DFT results

We ran r2SCAN+rVV10 on KCeBr5 in C2/c and found that its electron density of states mass is 50 m_e, its effective density of conduction states at 300 K is 8.8e+21 per cm³, its distance to the next conduction band is 0.00 eV, its hole mass is 4.0 m_e, its hole density of states mass is 6.0 m_e and its effective density of valence states at 300 K is 3.7e+20 per cm³.

We ran r2SCAN+rVV10 on Rb₅AgO₂S in P4/mmm and found that its electron density of states mass is 2.0 m_e, its effective density of conduction states at 300 K is 7.2e+19 per cm³, its distance to the next conduction band is 1.62 eV, its hole mass is 2.5 m_e, its hole density of states mass is 7.4 m_e and its effective density of valence states at 300 K is 5e+20 per cm³.

We ran r2SCAN on Ra₂SrSc₂O₆ in I4/mmm and found that its electron density of states mass is 2.5 m_e, its effective density of conduction states at 300 K is 9.8e+19 per cm³, its distance to the next conduction band is 1.28 eV, its hole mass is 1.5 m_e, its hole density of states mass is 2.5 m_e and its effective density of valence states at 300 K is 9.7e+19 per cm³.

We ran r2SCAN+rVV10 on Rb3Tl2I5 in C2/m and found that its electron density of states mass is 1.3 m_e, its effective density of conduction states at 300 K is 3.6e+19 per cm³, its distance to the next conduction band is 0.62 eV, its hole mass is 4.0 m_e, its hole density of states mass is 6.0 m_e and its effective density of valence states at 300 K is 3.7e+20 per cm³.

We ran r2SCAN on K₃Pu₂TiS₆ in C2/m and found that its electron density of states mass is 1.3 m_e, its effective density of conduction states at 300 K is 3.7e+19 per cm³, its distance to the next conduction band of its spin is 0.14 eV, its distance to the conduction bottom of the other spin is 0.57 eV, its hole mass is 7.5 m_e and its hole density of states mass is 7.1 m_e.

We ran r2SCAN+rVV10 on C₁₀H₁₆O₄S₂ in P1̄ and found that its electron density of states mass is 4.1 m_e, its effective density of conduction states at 300 K is 2.1e+20 per cm³, its distance to the next conduction band is 0.05 eV, its hole mass is 3.8 m_e, its hole density of states mass is 4.6 m_e and its effective density of valence states at 300 K is 2.5e+20 per cm³.

When Tl₃ErBi₂S₆ in C2/m is calculated with r2SCAN+rVV10, the electron density of states mass is 0.49 m_e, the effective density of conduction states at 300 K is 8.5e+18 per cm³, the distance to the next conduction band is 0.96 eV, the hole mass is 0.80 m_e, the hole density of states mass is 0.86 m_e and the effective density of valence states at 300 K is 2e+19 per cm³.

We ran r2SCAN on Cu₅ZnO₈ in F4̄3m and found that its electron density of states mass is 2.4 m_e, its effective density of conduction states at 300 K is 9.1e+19 per cm³, its distance to the next conduction band of its spin is 0.43 eV, its hole mass is 2.6 m_e, its hole density of states mass is 8.7 m_e and its effective density of valence states at 300 K is 6.4e+20 per cm³.

We ran r2SCAN on SnNbF₆ in C2/m and found that its electron density of states mass is 2.6 m_e, its effective density of conduction states at 300 K is 1e+20 per cm³, its distance to the next conduction band of its spin is 0.01 eV, its distance to the conduction bottom of the other spin is 0.45 eV, its hole mass is 7.8 m_e and its hole density of states mass is 10 m_e.

When Cs₂Rb₂OCl₂ in I4/mmm is calculated with r2SCAN+rVV10, the electron density of states mass is 0.46 m_e, the effective density of conduction states at 300 K is 7.7e+18 per cm³, the distance to the next conduction band is 0.83 eV, the hole mass is 1.4 m_e, the hole density of states mass is 5.6 m_e and the effective density of valence states at 300 K is 3.3e+20 per cm³.

When alluaudite-like NaCo₃(HPO₄)₂(PO₄) is calculated with r2SCAN+U, the electron density of states mass is 23 m_e, the effective density of conduction states at 300 K is 2.9e+21 per cm³, the distance to the next conduction band of its spin is 0.37 eV, the hole mass is 18 m_e, the hole density of states mass is 15 m_e and the effective density of valence states at 300 K is 1.5e+21 per cm³.

We ran r2SCAN on Na₂CuSbS₃ in P2₁/c and found that its electron density of states mass is 0.74 m_e, its effective density of conduction states at 300 K is 1.6e+19 per cm³, its distance to the next conduction band is 0.00 eV, its hole mass is 1.4 m_e, its hole density of states mass is 4.2 m_e and its effective density of valence states at 300 K is 2.2e+20 per cm³.

When Y₂Ag₃SbSe₆ in C2/m is calculated with r2SCAN, the electron density of states mass is 1.1 m_e, the effective density of conduction states at 300 K is 2.7e+19 per cm³, the distance to the next conduction band is 0.72 eV, the hole mass is 0.32 m_e, the hole density of states mass is 0.84 m_e and the effective density of valence states at 300 K is 1.9e+19 per cm³.

We ran r2SCAN+rVV10 on C₉H₁₂Cu₂N₈O₃ in P1̄ and found that its electron density of states mass is 16 m_e, its effective density of conduction states at 300 K is 1.6e+21 per cm³, its distance to the next conduction band of its spin is 0.00 eV, its distance to the conduction bottom of the other spin is 0.02 eV, its hole density of states mass is 12 m_e and its effective density of valence states at 300 K is 9.8e+20 per cm³.

When Nb₃Sb₂Te₅ in I4̄3m is calculated with r2SCAN, the electron density of states mass is 0.88 m_e, the effective density of conduction states at 300 K is 2.1e+19 per cm³, the distance to the next conduction band is 0.25 eV, the hole mass is 1.7 m_e, the hole density of states mass is 5.2 m_e and the effective density of valence states at 300 K is 3e+20 per cm³.

We ran r2SCAN on CeSeF in P4/nmm and found that its electron density of states mass is 0.64 m_e, its effective density of conduction states at 300 K is 1.3e+19 per cm³, its distance to the next conduction band of its spin is 0.18 eV, its hole mass is 6.0 m_e, its hole density of states mass is 6.9 m_e and its effective density of valence states at 300 K is 4.6e+20 per cm³.